Simulation summary

ωB97M-V/SMD//B3LYP-D4 predicts that the aqueous cleavage of the Ga-Sb bond of GaCl2(H2O)-SbH2 (a cluster model of GaSb) by OH⁻ (3 further explicit waters, etchant at 1 mol/L, hydrolysis) (remark: this method missed its lab check; includes the metal's uptake of water; the metal may hold too few waters) has a Gibbs energy of the reactant complex relative to the separated reactants (25 °C) of -61.5 kJ/mol, a Gibbs energy of the transition state relative to the separated reactants (Ga-O forms, Ga-Sb breaks and 2 H transfers, 25 °C) of 109.4 kJ/mol and a Gibbs energy of the product complex relative to the separated reactants (25 °C) of -50.7 kJ/mol. ωB97M-V/C-PCM//B3LYP-D4 predicts that the aqueous oxidation of the Si-Si bond of Si(SiH3)F2-SiH3 (a cluster model of silicon) by peracetic acid with HF (+3 explicit H2O, [preassociated etchant] = 1 M, stepwise oxidation) (remark: this method missed its lab check) has a Gibbs energy of the reactant complex relative to the separated reactants (25 °C) of 21.0 kJ/mol, a Gibbs energy of the first transition state relative to the separated reactants (Si-O forms and H transfer, 25 °C) of 42.3 kJ/mol, a Gibbs energy of the intermediate relative to the separated reactants (adduct, 25 °C) of 46.4 kJ/mol, a Gibbs energy of the second transition state relative to the separated reactants (Si-O forms, Si-Si breaks, O-O breaks and H transfer, 25 °C) of 68.4 kJ/mol and a Gibbs energy of the product complex relative to the separated reactants (25 °C) of -535.3 kJ/mol. ωB97M-V/C-PCM//B3LYP-D4 predicts that the aqueous oxidation of the Si-Ge bond of SiH(OH)2-GeH3 (a cluster model of SiGe) by HO2⁻ (3 further explicit waters, etchant at 1 mol/L, multistep oxidation) (remark: this method missed its lab check) has a Gibbs energy of the reactant complex relative to the separated reactants (25 °C) of -19.8 kJ/mol, a Gibbs energy of the first transition state relative to the separated reactants (Si-O forms, 25 °C) of 9.5 kJ/mol, a Gibbs energy of the intermediate relative to the separated reactants (adduct, 25 °C) of -15.2 kJ/mol, a Gibbs energy of the second transition state relative to the separated reactants (Ge-O forms, Si-Ge breaks, O-O breaks and H transfer, 25 °C) of 4.7 kJ/mol and a Gibbs energy of the product complex relative to the separated reactants (25 °C) of -484.4 kJ/mol. r²SCAN-D4/SMD//B3LYP-D4 gives the aqueous cleavage of the Si-O bond of Si(OSiH3)(OH)2-OSiH3 (a cluster model of SiO2) by water (helped by F⁻) (3 further explicit waters, etchant at 1 mol/L, associative path) (remark: this method missed its lab check) a Gibbs energy of the reactant complex relative to the separated reactants (25 °C) of 1.6 kJ/mol, a Gibbs energy of the first transition state relative to the separated reactants (Si-O forms, 25 °C) of 53.0 kJ/mol, a Gibbs energy of the first intermediate relative to the separated reactants (adduct, 25 °C) of 48.3 kJ/mol, a Gibbs energy of the second transition state relative to the separated reactants (H transfer, 25 °C) of 53.2 kJ/mol, a Gibbs energy of the second intermediate relative to the separated reactants (adduct, 25 °C) of 46.6 kJ/mol and a Gibbs energy of the third transition state relative to the separated reactants (H transfer, 25 °C) of 62.9 kJ/mol. PBE0-D3(BJ)/SMD//B3LYP-D4 gives the aqueous cleavage of the Si-O bond of Si(OSiH3)2(SiH3)-OSiH3 (a cluster model of silicon's native oxide) by HF2⁻ (3 further explicit waters, etchant at 1 mol/L, associative path) (remark: this method missed its lab check) a Gibbs energy of the reactant complex relative to the separated reactants (25 °C) of 38.3 kJ/mol, a Gibbs energy of the first transition state relative to the separated reactants (Si-F forms, 25 °C) of 54.4 kJ/mol, a Gibbs energy of the intermediate relative to the separated reactants (adduct, 25 °C) of 45.0 kJ/mol, a Gibbs energy of the second transition state relative to the separated reactants (Si-O breaks and H transfer, 25 °C) of 61.1 kJ/mol and a Gibbs energy of the product complex relative to the separated reactants (25 °C) of 22.2 kJ/mol. ωB97M-V/C-PCM//B3LYP-D4 gives the aqueous cleavage of the Si-C bond of Si(OH)3-CH2Cl (a cluster model of a low-k film, as made or after a plasma) by acid hydrolysis with H3O⁺ (3 extra explicit H2O, [etchant] = 1 M, direct route, no adduct) (remark: this method missed its lab check; probably too high, as the hydronium must stay beside the bond) a Gibbs energy of the reactant complex relative to the separated reactants (25 °C) of 27.7 kJ/mol, a Gibbs energy of the transition state relative to the separated reactants (Si-O forms, Si-C breaks and 2 H transfers, 25 °C) of 198.5 kJ/mol and a Gibbs energy of the product complex relative to the separated reactants (25 °C) of -48.0 kJ/mol. ωB97M-V/SMD//B3LYP-D4 predicts that Si–Si bond breaking by F⁻ attack on SiH2(OH)-Si(SiH3)3 in water (cluster model for Si) (3 additional explicit water molecules, 1 M etchant, associative mechanism) (remark: this method missed its lab check) has a Gibbs energy of the reactant complex relative to the separated reactants (25 °C) of 19.3 kJ/mol, a Gibbs energy of the first transition state relative to the separated reactants (Si-F forms, 25 °C) of 33.2 kJ/mol, a Gibbs energy of the first intermediate relative to the separated reactants (adduct, 25 °C) of 27.5 kJ/mol, a Gibbs energy of the second transition state relative to the separated reactants (Si-Si breaks, 25 °C) of 43.0 kJ/mol, a Gibbs energy of the second intermediate relative to the separated reactants (with the bond broken and a new group on the center, 25 °C) of 4.1 kJ/mol and a Gibbs energy of the third transition state relative to the separated reactants (H transfer, 25 °C) of 20.4 kJ/mol. r²SCAN-D4/SMD//B3LYP-D4 gives Ge–O bond cleavage in Ge(OH)F2-OGe(OH)3 (a cluster model of GeO2) by F⁻ in aqueous solution (3 additional explicit water molecules, 1 M etchant, associative mechanism) (remark: this method missed its lab check) a Gibbs energy of the reactant complex relative to the separated reactants (25 °C) of -10.6 kJ/mol, a Gibbs energy of the first intermediate relative to the separated reactants (adduct, 25 °C) of -48.9 kJ/mol, a Gibbs energy of the second transition state relative to the separated reactants (Ge-O forms, 25 °C) of -37.4 kJ/mol, a Gibbs energy of the second intermediate relative to the separated reactants (adduct, 25 °C) of -52.4 kJ/mol, a Gibbs energy of the third transition state relative to the separated reactants (3 H transfers, 25 °C) of -36.7 kJ/mol and a Gibbs energy of the third intermediate relative to the separated reactants (adduct, 25 °C) of -42.8 kJ/mol. PBE0-D3(BJ)/SMD//B3LYP-D4 gives the aqueous cleavage of the Si-O bond of SiH(OSiH3)2-OSiH3 (a cluster model of hydrogen silsesquioxane) by water (3 further explicit waters, in pure water, associative path) (remark: this method missed its lab check) a Gibbs energy of the reactant complex relative to the separated reactants (25 °C) of 27.7 kJ/mol, a Gibbs energy of the first transition state relative to the separated reactants (Si-O forms, 25 °C) of 62.1 kJ/mol, a Gibbs energy of the first intermediate relative to the separated reactants (adduct, 25 °C) of 60.0 kJ/mol, a Gibbs energy of the second intermediate relative to the separated reactants (adduct, 25 °C) of 80.3 kJ/mol and a Gibbs energy of the product complex relative to the separated reactants (25 °C) of 27.8 kJ/mol. ωB97M-V/SMD//B3LYP-D4 predicts that the aqueous cleavage of the B-O bond of B(OH)2-OSi(OH)3 (a cluster model of borosilicate glass) by HF with H3O⁺ (3 further explicit waters, etchant at 1 mol/L, its parts already together, associative path) (remark: this method missed its lab check) has a Gibbs energy of the reactant complex relative to the separated reactants (25 °C) of 26.8 kJ/mol, a Gibbs energy of the first transition state relative to the separated reactants (B-F forms and H transfer, 25 °C) of 46.7 kJ/mol, a Gibbs energy of the first intermediate relative to the separated reactants (adduct, 25 °C) of 16.4 kJ/mol, a Gibbs energy of the second intermediate relative to the separated reactants (adduct, 25 °C) of 4.5 kJ/mol, a Gibbs energy of the third transition state relative to the separated reactants (B-O breaks and 2 H transfers, 25 °C) of 42.5 kJ/mol and a Gibbs energy of the product complex relative to the separated reactants (25 °C) of 22.4 kJ/mol. ωB97M-V/SMD//B3LYP-D4 predicts that the cleavage of the Ti–O bond by H3PO4 in water for the Ti(OH)3-OTi(OH)3 cluster model of TiO2 (3 additional explicit water molecules, 1 M etchant, pathway in which the metal first binds the incoming group) (remark: this method missed its lab check; includes the metal's uptake of water; the metal may hold too few waters; forms with a further bridge, which can be much lower, were left out) has a Gibbs energy of the reactant complex relative to the separated reactants (25 °C) of 2.0 kJ/mol, a Gibbs energy of the first transition state relative to the separated reactants (Ti-O forms, 25 °C) of 11.1 kJ/mol, a Gibbs energy of the first intermediate relative to the separated reactants (with the bond whole and a new group other than water on the metal, 25 °C) of -25.6 kJ/mol, a Gibbs energy of the second transition state relative to the separated reactants (Ti-O forms, 25 °C) of -10.2 kJ/mol, a Gibbs energy of the second intermediate relative to the separated reactants (with the bond whole and a new group other than water on the metal, 25 °C) of -35.9 kJ/mol and a Gibbs energy of the third transition state relative to the separated reactants (H transfer, 25 °C) of 4.7 kJ/mol. ωB97M-V/C-PCM//B3LYP-D4 predicts that Si-O cleavage by OH⁻(aq) in a borosilicate glass model (cluster: SiF3-OB(OH)3⁻) (3 additional explicit water molecules, 1 M etchant, associative mechanism) (remark: this method missed its lab check; continuum solvation is poor at so high a charge) has a Gibbs energy of the reactant complex relative to the separated reactants (25 °C) of 35.9 kJ/mol, a Gibbs energy of the first transition state relative to the separated reactants (Si-O forms and H transfer, 25 °C) of 43.6 kJ/mol, a Gibbs energy of the first intermediate relative to the separated reactants (adduct, 25 °C) of -44.7 kJ/mol, a Gibbs energy of the second transition state relative to the separated reactants (Si-O forms, 25 °C) of -2.5 kJ/mol, a Gibbs energy of the second intermediate relative to the separated reactants (adduct, 25 °C) of -10.1 kJ/mol and a Gibbs energy of the third transition state relative to the separated reactants (2 H transfers, 25 °C) of 16.9 kJ/mol.